HSE06+D3 run on cubic Ne (Fm-3m), at 4 GPa (remark: doubtful: two programs disagree under rVV10) finished: atomic volume = 14 Å³/atom